First-principles data

formula, symmetry, system, lab value, theory, remark, result
PbGeCl₄, Pmn2₁, -, -, revTPSS, -, directionally averaged hole effective mass (harmonic mean) 2.314 m₀
CuSnO2, P4mm, "sheet, 3 layers", -, PBE+D3(BJ), -, average distance from each atom to its closest neighbor 2.028 Å; z_max − z_min of the atomic positions 10.03 Å; mean interlayer d-spacing 4.240 Å
Pd₃Ru, Imm2, -, -, GGA-PBEsol, -, average volume per atom 14 Å³ per atom
chalcopyrite CuGaSe2, I-42d, "(110) surface, 9.9 Å film", -, r²SCAN, -, ionization energy 5.3 eV
3R-MoSe₂, -, -, MoSe2 (P63/mmc): electron mass 0.8 m_e (monolayer), PBE+D3(BJ), -, electron band mass 0.56 m₀
ordered Ga₀.₂₅Al₀.₇₅P₀.₇₅As₀.₂₅, Pmm2, -, -, GGA-PBE, -, length of lattice vector a 3.934 Å; b-axis lattice constant 3.936 Å; c lattice constant 11.11 Å
MoSi₃C₄, P3m1, "neutral vacant Mo site, 32-atom simulation cell", -, GFN1-xTB (tight binding), -, density of states N(E) averaged over approximately EF ± 0.4 eV 0.320 states/eV per atom
SnSi₂CGe₂, Imm2, -, -, GGA-PBE, -, length of lattice vector a 3.676 Å; b-axis lattice constant 3.880 Å; c lattice constant 16.64 Å; calculated density 4.646 g/cm³; average distance from each atom to its closest neighbor 2.256 Å; shortest interatomic distance 2.061 Å
TiWCN, P3m1, -, -, MACE-MPA-0 (machine-learned potential), -, ΔEf -0.6 eV/atom
LiAgCl₂, P4/mmm, -, -, HSE06@PBE, -, calculated minimum direct energy gap 5.167 eV
RbAgHfTe₃ (010) surface, P2₁/m, d_slab = 12.5 Å, -, GGA-PBEsol, -, average distance from each atom to its closest neighbor 2.873 Å; slab thickness between the outermost nuclei 11.87 Å; shortest interatomic distance 2.676 Å
α-quartz GeO₂ (0001) surface, -, d_slab = 5.8 Å, -, GGA-PBEsol, doubtful: it includes the strain energy of another functional's geometry, surface energy per unit area 1.7 J m-2